Computed values

At the r2SCAN+rVV10 level, C$_{11}$H$_{18}$Cl$_2$N$_4$OZn [P$\bar{1}$, triclinic] shows an electron effective mass of 5.60 mₑ.

According to r²SCAN, ScBiGeO$_5$ [C2/c, monoclinic] has an electron effective mass of 1.00 mₑ.

At the r²SCAN level, Zn$_2$TeS [P$\bar{4}$m2, tetragonal] shows an electron effective mass of 0.18 mₑ.

According to r2SCAN+rVV10, Sn$_4$SrSe$_5$ [Immm, orthorhombic] has an electron effective mass of 0.18 mₑ.

At the r2SCAN+rVV10 level, C$_{10}$H$_{10}$Cl$_2$N$_2$O$_8$ [P2$_1$/c, monoclinic] shows an electron effective mass of 4.60 mₑ.

At the r2SCAN+rVV10 level, ThLi$_2$Cl$_8$ [C2/m, monoclinic] shows an electron effective mass of 3.00 mₑ.

At the r2SCAN+U+rVV10 level, MnCsI$_2$Cl [P4/mmm, tetragonal] shows an electron effective mass of 0.30 mₑ.

According to r2SCAN+U, Cs3MnF5 [I4/mcm] has an electron effective mass of 0.54 mₑ.

According to r2SCAN+rVV10, SiH$_2$Cl$_2$ [Fdd2, orthorhombic] has an electron effective mass of 0.76 mₑ.

According to r2SCAN+rVV10, Hg3PuO2F6 [Cmmm] has an electron effective mass of 11.00 mₑ.

According to r²SCAN, Nb$_2$AgO$_6$ [P2$_1$/c, monoclinic] has an electron effective mass of 4.60 mₑ.

According to r²SCAN, PdGdNaO$_3$ [C2/m, monoclinic] has an electron effective mass of 0.55 mₑ.

At the r2SCAN+rVV10 level, C$_6$H$_8$MnN$_2$O$_4$S [Cmcm, orthorhombic] shows an electron effective mass of 4.30 mₑ.

According to r²SCAN, ZnCdTl$_2$F$_6$ [P4/mmm, tetragonal] has an electron effective mass of 0.53 mₑ.

At the r²SCAN level, KNa2AsO4 [Pmn21] shows an electron effective mass of 0.48 mₑ.

At the r²SCAN level, TiZrPb$_2$O$_6$ [P4mm, tetragonal] shows an electron effective mass of 0.98 mₑ.

According to r2SCAN+rVV10, AuKBr$_4$ [P2$_1$/c, monoclinic] has an electron effective mass of 0.64 mₑ.

According to r2SCAN+rVV10, C$_{14}$H$_{26}$N$_2$O$_{10}$ [P1, triclinic] has an electron effective mass of 37.00 mₑ.

According to r²SCAN, NpCa$_3$Na$_2$O$_6$ [C2/m, monoclinic] has an electron effective mass of 41.00 mₑ.

According to r2SCAN+U, FeNa$_3$O$_4$ [P2/c, monoclinic] has an electron effective mass of 7.40 mₑ.

According to r²SCAN, PaTh$_9$O$_{20}$ [P$\bar{1}$, triclinic] has an electron effective mass of 13.00 mₑ.

At the r²SCAN level, RhCa$_2$K$_3$O$_6$ [C2/m, monoclinic] shows an electron effective mass of 7.40 mₑ.

According to r²SCAN, Sc$_2$YN$_3$ [Immm, orthorhombic] has an electron effective mass of 0.24 mₑ.

According to r2SCAN+rVV10, SnBr$_2$ [Pnma, orthorhombic] has an electron effective mass of 0.68 mₑ.

At the r2SCAN+rVV10 level, KCs$_3$Te$_2$ [P$\bar{4}$m2, tetragonal] shows an electron effective mass of 0.34 mₑ.

At the r2SCAN+rVV10 level, Bi$_2$AgK$_2$Cs$_3$ [R$\bar{3}$m, rhombohedral] shows an electron effective mass of 0.18 mₑ.

According to HSE06 + spin-orbit coupling, SnHgCu$_2$Te$_2$Se$_2$ [C2, monoclinic] has an electron effective mass of 0.06 mₑ.

At the r²SCAN level, AgSr$_2$LiO$_4$ [P4/mmm, tetragonal] shows an electron effective mass of 1.10 mₑ.

At the r2SCAN+rVV10 level, C$_{11}$H$_{12}$O$_5$ [P1, triclinic] shows an electron effective mass of 2.40 mₑ.

According to r2SCAN+rVV10, C$_{13}$H$_{18}$BrNO$_2$ [P$\bar{1}$, triclinic] has an electron effective mass of 4.80 mₑ.

At the r²SCAN level, Mo$_2$YTlO$_8$ [P$\bar{3}$m1, trigonal] shows an electron effective mass of 1.70 mₑ.

At the r2SCAN+U+rVV10 level, MoNaCs$_2$Br$_6$ [Fm$\bar{3}$m, cubic] shows an electron effective mass of 0.83 mₑ.